DFT results

Q: What does harmonic transition-state theory on rev-vdW-DF2 give for the reaction CH3C(C)C(CH2)O* + O* → CH3C(C)C(CH)O* + OH* on the Ru(0001) surface (remark: this method missed its lab check on barriers)?
A: The common logarithm of the rate constant of the forward reaction in s⁻¹ per site, at 200 °C and unit coverages is -5.4, the common logarithm of the rate constant of the forward reaction in s⁻¹ per site, at 300 °C and unit coverages is -2.1, the common logarithm of the rate constant of the forward reaction in s⁻¹ per site, at 400 °C and unit coverages is 0.1 and the log10 of the backward rate constant in site⁻¹ s⁻¹ at 300 °C and unit coverages is 2.9.

Q: What does harmonic transition-state theory on optB88-vdW//rev-vdW-DF2 give for the reaction MoCp(CO)2(NO)* + O* → Mo(CO)2(NO)* + cyclo[CH(O)CHCHCHCH]* on Mo(321) (remark: the same calculation in rev-vdW-DF2 missed its lab check on barriers; only an estimate, as no saddle converged)?
A: The common logarithm of the rate constant of the forward reaction in s⁻¹ per site, at 200 °C and unit coverages is -49.2, the common logarithm of the rate constant of the forward reaction in s⁻¹ per site, at 300 °C and unit coverages is -37.9, the common logarithm of the rate constant of the forward reaction in s⁻¹ per site, at 400 °C and unit coverages is -29.9 and the log10 of the backward rate constant in site⁻¹ s⁻¹ at 300 °C and unit coverages is -26.7.